Calculated properties

Q: What does ωB97M-V//r2SCAN+rVV10 give for α-quartz SiO2(0001) (9.7 geminal silanols per nm²) with adsorbed ZrCl4 (molecular adsorption, coverage 0.70 nm⁻²) (remark: the same calculation in r2SCAN+rVV10 missed its lab check)?
A: The adsorption energy E_ads (negative = exothermic) is -1.31 eV.

Task: estimate the rev-vdW-DF2//r2SCAN+rVV10 result for TMA adsorbed on Si(100)-(2×1) with one F on each dimer atom (molecular adsorption, coverage 0.85 nm⁻²) (remark: not checked against measurements; counts from the monomer, though the vapour can be largely dimers; at best metastable, as a reacted form is lower in r2SCAN+rVV10).
Answer: adsorption energy E_ads (negative = exothermic) -0.47 eV

Q: What does RPBE-D3//r2SCAN+rVV10 give for adsorbed HBr on a fluorinated α-Al2O3 (0001) surface carrying 15.3 bridging F atoms per nm² (molecular adsorption, coverage 0.73 nm⁻²) (remark: not checked against measurements)?
A: The adsorption energy E_ads (negative = exothermic) is -0.17 eV.

Q: What does RPA@PBEsol//r2SCAN+rVV10 give for acetylacetone (enol) adsorbed on aminated monoclinic HfO2(001), with 3.8 bridging NH2 and 3.8 bridging OH per nm² (coverage 0.95 per nm², intact) (remark: not checked against measurements; the surface is metastable, as it has a lower form; at best metastable, as a reacted form is lower in r2SCAN+rVV10)?
A: The adsorption energy E_ads (negative = exothermic) is -0.61 eV.